First-principles data

Pnma Co2Si(001) on Fm-3m Ag(110) by r2SCAN+rVV10 -> work of separation 2.36 J/m2, d_min (film–substrate) 2.44 Å, work function difference (Co2Si minus Ag) 0.461 eV
RuP2 (010) on Ba2ZnO3 (010), lattice match 3 by r2SCAN+rVV10 with HSE06 band edges -> valence band discontinuity ΔEv (positive if higher in RuP2) -0.315 eV, conduction band discontinuity ΔEc (positive if higher in RuP2) -3.74 eV
ZnGa2O4 (110)/ScAlN2 (010) [wurtzite (10-10)] junction by r2SCAN+rVV10 -> work of separation 2.47 J/m2, d_min (film–substrate) 1.85 Å, interface dipole potential 2.30 eV
Pnma LaAsTe(100) on P4/nmm SnO(001) by r2SCAN+rVV10 with HSE06 band edges -> valence band discontinuity ΔEv (positive if higher in LaAsTe) 0.313 eV, conduction band discontinuity ΔEc (positive if higher in LaAsTe) 0.525 eV
MgPd (111)/Sb (0001) junction by r2SCAN+rVV10 -> work of separation 1.76 J/m2, d_min (film–substrate) 2.74 Å, work function difference (MgPd minus Sb) 0.188 eV
Mg3Sn on amorphous SiO2 by r2SCAN with HSE06 band edges (remark: a learned potential made the glass; doubtful) -> p-type Schottky barrier height 5.58 eV
F-43m InP(100) on P43212 ZnP2(001) by r2SCAN+rVV10 -> work of separation 1.10 J/m2, d_min (film–substrate) 2.18 Å, interface dipole potential 0.656 eV
Hf3Ta on amorphous ZrO2 by r2SCAN meta-GGA (remark: a learned potential made the glass) -> vacuum work function of the separated metal slab 3.55 eV, unrelaxed interfacial separation energy per unit area 4.70 J/m2
Cs2O (0001)/ε-GaSe (0001) junction by r2SCAN+rVV10 -> work of separation 0.295 J/m2, d_min (film–substrate) 3.63 Å, interface dipole potential -2.32 eV
2D heterostructure PbO/GaGeTe by r2SCAN+rVV10 with HSE06 band edges (remark: this method failed a lab check: barrier for holes) -> valence band discontinuity ΔEv (positive if higher in GaGeTe) 0.0848 eV
I-42d SiO2(100) on Pm-3m ScF3(110) by r2SCAN+rVV10 with HSE06 band edges -> valence band discontinuity ΔEv (positive if higher in SiO2) 1.60 eV, conduction band discontinuity ΔEc (positive if higher in SiO2) 0.634 eV
NdTe (100)/Cu (111) junction, lattice match 2 by r2SCAN+rVV10 -> work of separation 1.67 J/m2, d_min (film–substrate) 2.69 Å, work function difference (NdTe minus Cu) -1.91 eV
P63/m Ti3Se4(10-10) on C2/m As2Te3(001) by r2SCAN+rVV10 -> d_min (film–substrate) 2.53 Å, interface dipole potential -0.616 eV
Ca2SnO4 (101) on CdO (100) by r2SCAN+rVV10 with HSE06 band edges -> valence band discontinuity ΔEv (positive if higher in Ca2SnO4) -0.807 eV, conduction band discontinuity ΔEc (positive if higher in Ca2SnO4) 2.79 eV
Fm-3m Cu(110) on I-42d CdSnAs2(110) by r2SCAN+rVV10 with HSE06 band edges (remark: this method failed a lab check: a barrier's change between two metals on one substrate) -> n-type Schottky barrier height -0.373 eV, p-type Schottky barrier height 0.564 eV
Ti (10-10)/TiN (100) junction by r2SCAN+rVV10 -> work of separation 3.60 J/m2, d_min (film–substrate) 2.01 Å, work function difference (Ti minus TiN) 1.14 eV